Simulation summary

ScGaN2 [P4/nmm], lattice fixed to that of ScAlN2
functional: r2SCAN
nearest-neighbor distance averaged over all atoms: 2.044 Å
avg. NN distance at the Ga site (6 neighbors): 2.132 Å

MgPb4SeTe4 [Imm2], on the lattice of MgHg4SeTe4
functional: r2SCAN
nearest-neighbor distance averaged over all atoms: 2.761 Å
avg. NN distance at the Pb site (4 neighbors): 2.896 Å

Th2NSbO [P3m1], lattice fixed to that of Th2NAsO
functional: r2SCAN
nearest-neighbor distance averaged over all atoms: 2.457 Å
avg. NN distance at the Sb site (12 neighbors): 3.323 Å

NaAuBaTeSe [P2], uniaxially strained by -2.4% along [010], zero transverse strain
functional: r2SCAN
nearest-neighbor distance averaged over all atoms: 2.743 Å
minimum first-shell coordination distance d_min of Na: 2.996 Å
maximum first-shell Na–neighbour separation r_max: 3.345 Å

CrMo2Os6Si3 [Immm], lattice fixed to that of CrMo2Fe6Si3
functional: PBEsol
nearest-neighbor distance averaged over all atoms: 2.406 Å
avg. NN distance at the Os site (14 neighbors): 2.615 Å

NiRhF6 [R-3], +2.4% biaxial (0001) strain at constant perpendicular cell length
functional: r2SCAN
nearest-neighbor distance averaged over all atoms: 1.937 Å
minimum first-shell coordination distance d_min of F: 1.931 Å
maximum first-shell F–neighbour separation r_max: 1.974 Å

NaO2Cl [C2/c], uniaxially strained by +1% along [001], zero transverse strain
functional: r2SCAN
nearest-neighbor distance averaged over all atoms: 1.782 Å
minimum first-shell coordination distance d_min of Na: 2.403 Å
maximum first-shell Na–neighbour separation r_max: 2.502 Å

SrCuZn2In [Imm2], lattice fixed to that of SrAgZn2In
functional: r2SCAN
nearest-neighbor distance averaged over all atoms: 2.763 Å
avg. NN distance at the Cu site (5 neighbors): 2.643 Å

Ag2POF5 [Imm2], lattice fixed to that of Ag2AsOF5
functional: r2SCAN
nearest-neighbor distance averaged over all atoms: 1.765 Å
avg. NN distance at the P site (6 neighbors): 1.652 Å

YCu2Al3 [P6/mmm], +3% shear strain between [0001] and [11-20]
functional: r2SCAN
nearest-neighbor distance averaged over all atoms: 2.601 Å
minimum first-shell coordination distance d_min of Cu: 2.502 Å
maximum first-shell Cu–neighbour separation r_max: 2.566 Å

HfNb2CN2 [Immm], lattice fixed to that of HfZr2CN2
functional: r2SCAN
nearest-neighbor distance averaged over all atoms: 2.242 Å
avg. NN distance at the Nb site (6 neighbors): 2.312 Å

La4Ti3O12 [R-3], +2.4% biaxial (11-20) strain at constant perpendicular cell length
functional: r2SCAN
nearest-neighbor distance averaged over all atoms: 2.031 Å
minimum first-shell coordination distance d_min of Ti: 1.873 Å
maximum first-shell Ti–neighbour separation r_max: 2.161 Å

TaIr2Cu [I4/mmm], +1.6% biaxial strain in the (001) plane, other dimensions held
functional: r2SCAN
nearest-neighbor distance averaged over all atoms: 2.716 Å
minimum first-shell coordination distance d_min of Ir: 2.716 Å
maximum first-shell Ir–neighbour separation r_max: 2.882 Å

HgGaBr [P3m1], lattice fixed to that of HgGaCl
functional: rev-vdW-DF2
nearest-neighbor distance averaged over all atoms: 2.909 Å
avg. NN distance at the Br site (3 neighbors): 2.889 Å

LiVTe2 [P6_3/mmc], lattice fixed to that of LiNbTe2
functional: HSE06
nearest-neighbor distance averaged over all atoms: 2.783 Å
avg. NN distance at the V site (6 neighbors): 2.722 Å

K2ThSnS4 [P2/m], lattice fixed to that of Rb2ThSnS4
functional: HSE06
nearest-neighbor distance averaged over all atoms: 2.952 Å
avg. NN distance at the K site (6 neighbors): 3.350 Å

CdGa4Bi4Se [R3m], lattice fixed to that of CdGa4Sb4Se
functional: r2SCAN
nearest-neighbor distance averaged over all atoms: 2.610 Å
avg. NN distance at the Bi site (4 neighbors): 2.671 Å

L10 AuCu, uniaxially strained by +2% along [100], zero transverse strain
functional: r2SCAN
nearest-neighbor distance averaged over all atoms: 2.724 Å
minimum first-shell coordination distance d_min of Au: 2.724 Å
maximum first-shell Au–neighbour separation r_max: 2.864 Å

Na2YSbTe4 [P2/m], lattice fixed to that of Na2LaSbTe4
functional: r2SCAN
nearest-neighbor distance averaged over all atoms: 3.172 Å
avg. NN distance at the Y site (6 neighbors): 3.131 Å

CsNaSe [P4/nmm], lattice fixed to that of RbNaSe
functional: r2SCAN
nearest-neighbor distance averaged over all atoms: 3.106 Å
avg. NN distance at the Cs site (9 neighbors): 3.654 Å

NiZn4Cu2 [I4/mmm], lattice fixed to that of NiAu4Cu2
functional: r2SCAN
nearest-neighbor distance averaged over all atoms: 2.647 Å
avg. NN distance at the Zn site (10 neighbors): 2.711 Å

LaY3Sb2Se2 [Pm], -1.5% biaxial (100) strain at constant perpendicular cell length
functional: r2SCAN
nearest-neighbor distance averaged over all atoms: 2.957 Å
minimum first-shell coordination distance d_min of Sb: 3.003 Å
maximum first-shell Sb–neighbour separation r_max: 3.120 Å

hexagonal Pd2Ge, +1.8% [0001]/[11-20] shear strain
functional: r2SCAN
nearest-neighbor distance averaged over all atoms: 2.529 Å
minimum first-shell coordination distance d_min of Pd: 2.479 Å
maximum first-shell Pd–neighbour separation r_max: 2.931 Å

LiSi2P3 [Imm2], +2.25% [001]/[100] shear strain
functional: HSE06
nearest-neighbor distance averaged over all atoms: 2.246 Å
minimum first-shell coordination distance d_min of P: 2.190 Å
maximum first-shell P–neighbour separation r_max: 2.459 Å

RbBiSe2 [R-3m], lattice fixed to that of RbBiS2
functional: PBEsol
nearest-neighbor distance averaged over all atoms: 2.972 Å
avg. NN distance at the Se site (3 neighbors): 2.889 Å

GeTe2 [Pbcn], +4.5% shear strain between [100] and [001]
functional: r2SCAN
nearest-neighbor distance averaged over all atoms: 2.849 Å
minimum first-shell coordination distance d_min of Ge: 2.902 Å
maximum first-shell Ge–neighbour separation r_max: 3.191 Å

monoclinic Ga2S3 [Cc], +2.4% biaxial strain in the (001) plane
functional: r2SCAN
remark: doubtful: two programs disagree under PBEsol
nearest-neighbor distance averaged over all atoms: 2.251 Å
minimum first-shell coordination distance d_min of Ga: 2.210 Å

CaF2 [Fm-3m], +3.38% shear strain between [110] and [001]
functional: r2SCAN
nearest-neighbor distance averaged over all atoms: 2.329 Å
minimum first-shell coordination distance d_min of F: 2.329 Å
maximum first-shell F–neighbour separation r_max: 2.383 Å

BaSeSO6 [R3], +1.6% biaxial (0001) strain at constant perpendicular cell length
functional: HSE06+D3
nearest-neighbor distance averaged over all atoms: 1.659 Å
minimum first-shell coordination distance d_min of S: 1.437 Å
maximum first-shell S–neighbour separation r_max: 1.437 Å

RbCl3 [R-3m], on the lattice of KCl3
functional: HSE06
nearest-neighbor distance averaged over all atoms: 2.491 Å
avg. NN distance at the Rb site (6 neighbors): 3.213 Å

AcLaTl2Se2S2 [P2/m], +1.5% shear strain between [010] and [100]
functional: r2SCAN
nearest-neighbor distance averaged over all atoms: 3.049 Å
minimum first-shell coordination distance d_min of Ac: 2.996 Å
maximum first-shell Ac–neighbour separation r_max: 3.108 Å

PtPd2Zn [Pmmm], lattice fixed to that of PtPd2Al
functional: r2SCAN
nearest-neighbor distance averaged over all atoms: 2.700 Å
avg. NN distance at the Zn site (12 neighbors): 2.747 Å